DFT results

formula; space group; case; method; remark; result; experiment
Ag3Sb; Pmmn; (010) surface; r2SCAN meta-GGA; -; workfunction 4.36 eV; -
Pt2Ga3; P-3m1; (10-10) surface; r²SCAN+rVV10; -; workfunction 4.60 eV; -
BaRuSi; P4/nmm; (001) surface; GGA-PBE; -; specific surface energy 0.14 J/m²; -
CuI (cuprous iodide); P-43m; -; r²SCAN+rVV10; -; formation energy from the elements -0.16 eV per atom; CuI (cubic, F-43m): formation enthalpy -68 kJ/mol (298 K)
Cd2OF2; P-3m1; -; r2SCAN meta-GGA; -; electronic contribution to the dielectric constant from r2SCAN 3.93; -
(001)-oriented Al3AuIr5Zr surface; P4/mmm; -; r2SCAN meta-GGA; -; specific surface energy 2.47 J/m²; -
Si, doped with 10^18.15 cm⁻³ B, grown at 1200 °C; -; -; r²SCAN; an upper limit; log₁₀(compensating charge density/cm⁻³) 12; -
Cu2ZnSiS4 (CZSiS); Pc; -; PET-MAD corrected by r²SCAN, by classical dynamics; an upper limit; "log Dtr (or upper bound) for Cu in the ideal lattice at T = 600 K -8.28 log₁₀ of cm²/s; log σ_ion (or upper bound) for Cu in the ideal lattice from DFT-corrected MLIP MD at T = 600 K -3.66 S/cm"; -
EuBaF4; R-3m; -; r2SCAN meta-GGA; -; "mass per unit volume 5.61 g/cc; ΔE vs. competing phases 15 meV atom⁻¹; cohesive energy Ec 5.41 eV per atom"; -
Au3K3Sb2; R-3m; -; r²SCAN+rVV10; -; "mass per unit volume 6.71 g/cc; ΔE vs. competing phases -31 meV atom⁻¹; cohesive energy Ec 2.98 eV per atom"; -
(100)-oriented HgThAs2O8 surface; I-4m2; -; DD-RSH-CAM, with the vacuum from r²SCAN+rVV10; -; "IP (DD-RSH-CAM) 9.58 eV; DD-RSH-CAM electron affinity 4.12 eV"; -
(0001)-oriented Al3GaUTh surface; R3m; -; RPBE; -; Ead of H using RPBE -0.37 eV; -